DFT results

BaLaAuGa (space group F-43m); r2SCAN; crystal density: 7.627 g/cm^3; mean NN distance: 3.373 Å; a-axis lattice constant: 7.791 Å; average Ba-site bond length (8 nearest neighbors): 3.373 Å
InCu (space group Cmcm); r2SCAN; crystal density: 8.475 g/cm^3; mean NN distance: 2.613 Å; lattice parameter c: 4.167 Å; average In-site bond length (7 nearest neighbors): 2.781 Å
KRb3SeTe (space group R3m); r2SCAN; crystal density: 2.992 g/cm^3; mean NN distance: 3.489 Å; a-axis lattice constant: 5.815 Å; lattice parameter c: 28.55 Å; average distance from Rb to its 4 nearest neighbors: 3.571 Å; average distance from K to its 4 nearest neighbors: 3.547 Å
Rb2ZrF4Cl2 (space group C2/m); r2SCAN; crystal density: 3.348 g/cm^3; mean NN distance: 2.312 Å; length of lattice vector b: 6.305 Å; lattice parameter c: 5.204 Å; angle β between the conventional lattice vectors a and c: 93.78 degrees; average Zr-site bond length (4 nearest neighbors): 1.997 Å
LuTaO4 (space group I-4m2); HSE06; crystal density: 8.148 g/cm^3; mean NN distance: 2.003 Å; a-axis lattice constant: 3.965 Å; lattice parameter c: 10.89 Å; average Lu-site bond length (6 nearest neighbors): 2.223 Å; vs expt.: LuTaO4 (phase not stated): density 9.75 g/cm³
BaCa2SiO5 (space group P-42m); r2SCAN; crystal density: 3.956 g/cm^3; mean NN distance: 2.025 Å; a-axis lattice constant: 5.093 Å; lattice parameter c: 5.269 Å; average distance from Ba to its 6 nearest neighbors: 2.585 Å; average distance from Ca to its 6 nearest neighbors: 2.490 Å
Li5TlO4 (space group P2/m); HSE06; crystal density: 5.221 g/cm^3; mean NN distance: 1.950 Å; a-axis lattice constant: 5.329 Å; length of lattice vector b: 3.341 Å; lattice parameter c: 5.427 Å; angle β between the conventional lattice vectors a and c: 93.94 degrees
Sn3Se2 (space group I4/mmm); r2SCAN+rVV10; crystal density: 6.307 g/cm^3; mean NN distance: 2.939 Å; a-axis lattice constant: 4.069 Å; lattice parameter c: 16.35 Å; mean radius of the first coordination shell around the tin site: 3.341 Å
TaMo5 (space group C2/m); r2SCAN; crystal density: 11.44 g/cm^3; mean NN distance: 2.734 Å; a-axis lattice constant: 9.521 Å; length of lattice vector b: 4.489 Å; lattice parameter c: 5.490 Å; angle β between the conventional lattice vectors a and c: 125.2 degrees
galena (PbS), uniaxial [110] strain of +0.5%; HSE06; crystal density: 7.460 g/cm^3; mean NN distance: 2.983 Å; minimum first-shell coordination distance d_min of S: 2.983 Å; maximum first-shell bond length around sulfur: 2.988 Å; mean transverse normal strain: -0.151 %; vs expt.: unstrained PbS (cubic, Fm-3m): density 7500 kg/m³ (299 K)
La3Mg2Ga (space group P-3m1); PBEsol; crystal density: 5.286 g/cm^3; mean NN distance: 3.276 Å; a-axis lattice constant: 5.408 Å; lattice parameter c: 6.636 Å; average Mg-site bond length (14 nearest neighbors): 3.530 Å
ordered Ge0.5Si0.5O2 (space group C2221); r2SCAN; crystal density: 3.180 g/cm^3; mean NN distance: 1.641 Å; a-axis lattice constant: 7.035 Å; length of lattice vector b: 7.046 Å; lattice parameter c: 6.942 Å